DFT results

According to r2SCAN+D3(BJ), BaLuAgSe₃ [Cmcm, no. 63] has a harmonic average of the effective mass of holes over crystal directions of 0.441 m_0.
According to LDA, Ba₂SrO₃ [Cmcm, no. 63] has a formation enthalpy of -2.94 eV/atom.
According to PBEsol, TaMoAsP [Imm2, no. 44] has a lowest optical-branch frequency at the BZ center (negative for an imaginary mode) of 133.2 cm⁻¹, a λ_ep of 0.295 and an electronic mean free path ℓ at room temperature of 8.751 nm.
According to PBE0-1/3, Cs₂InSb [Amm2, no. 38] has a V/N of 49.4 Å³/atom.
According to PET-OMAD-S (machine-learned potential), Co₂N [Pnnm, no. 58] (remark: without LO-TO splitting) has an ω_max(Γ) of 649 cm⁻¹.
According to r2SCAN, Ni₄Cu₃ [R3, no. 146] has a volumetric mass density of 9.299 g/cm3, a mean nearest-neighbour distance of 2.449 Å, a lattice parameter a of 6.571 Å, a c-axis length of 6.096 Å and an average distance from the Ni site to its 12 nearest neighbors of 2.482 Å.
At the PBEsol level, WMoGe₄ [Cmmm, no. 65] shows a bulk resistivity at room temperature of 35.0 μΩ-cm.
According to PET-OMat-S (machine-learned potential), Zr₂FeZn [P4/mmm, no. 123] has an elastic stiffness c44 of 15.05 GPa, a Poisson's ratio (Hill) of 0.394, a v_L (polycrystal) of 4.463 km s⁻¹, a polycrystalline transverse sound velocity of 1.864 km s⁻¹ and a Debye temperature Θ_D from the average sound velocity of 242.3 K.
According to r2SCAN, Ca3MgO4 [Cmmm] (+0.8% uniaxial strain along [001]) has a calculated smallest direct gap of 4.541 eV.
At the HSE06 level, Pd2CuSn [P4/mmm] shows a calculated band-gap energy of 0.00 eV.
At the HISS level, BaAg₂TiF₈ [P2/m, no. 10] (at 8 GPa) shows a calculated band-gap energy of 4.12 eV.
According to HSEsol, Cs₂SrMnBr₆ [Fm3̄m, no. 225] has a max. atomic spin moment m_s of 4.631 μB.